First-principles data

When Bi2InO4F in C2/m (+0.8% biaxial strain in the (001) plane) is calculated with MACE-MPA-0 (machine-learned potential), the mean atomic volume is 15 Å3/atom. When CuSnSb2 in I-42d (at a pressure of 1.5 GPa) is calculated with GGA-PBEsol, the electronic DOS in a window of about ±0.2 eV centered on the Fermi energy is 0.494 states/eV per atom. We ran r²SCAN on lithium thioantimonate(III) (Li3SbS3) in R-3 (+1% equibiaxial strain in (0001)) and found that its lattice strain perpendicular to the (0001) planes is -0.439 %. We ran LDA on Ru3Ge in P6_3/mmc (remark: without LO-TO splitting) and found that its highest phonon wavenumber at q = 0 (without LO–TO splitting) is 265 cm-1. We ran HSE on ordered Ta1.5Nb0.5O5 in P1 ([100] axis strained uniaxially by +1.5%) and found that its calculated energy band gap is 4.5 eV. We ran PBEsol+SOC on Hf5Hg4Al in P4/mmm and found that its electronic DOS in a window of about ±0.2 eV centered on the Fermi energy is 0.823 states/eV per atom. We ran LDA on Ba2IrAu in R3m (+2.4% biaxial strain in the (0001) plane) (remark: doubtful: the average over energy may be far from the value at the Fermi level itself, and can even change the other way) and found that its electronic DOS in a window of about ±0.2 eV centered on the Fermi energy is 0.732 states/eV per atom. When BaRhWO6 in P312 is calculated with r²SCAN, the ρ_calc is 6.307 g/cc, the nearest-neighbor distance averaged over all atoms is 2.022 Å, the lattice constant a is 5.278 Å, the cell length c is 5.675 Å and the average distance from the W site to its 6 nearest neighbors is 1.930 Å.